DFT results

Q: What does the study of doping limits (r2SCAN+rVV10, against HSE06's band edges) give for MgHgTe2 (space group I-42d)?
A: The p-type doping limit above the valence-band top is 0.15 eV, the n-type doping limit below the conduction-band bottom is 0.17 eV and the higher doping limit is 0.17 eV.

Q: What does r2SCAN give for tetragonal CaMgGa₃ (space group I4̄m2, tetragonal)?
A: The volume is 20.6 Å³ per atom.

Task: estimate the r2SCAN result for orthorhombic La₃AlTe₆ (space group Cmc2₁, orthorhombic).
Answer: density 5.50 g/cm³, energy above competing phases 17 meV/atom and cohesive energy 4.44 eV/atom

Q: What does r2SCAN+rVV10 give for orthorhombic ScInS₃ (space group Cmc2₁, orthorhombic)?
A: The volume is 23.3 Å³ per atom.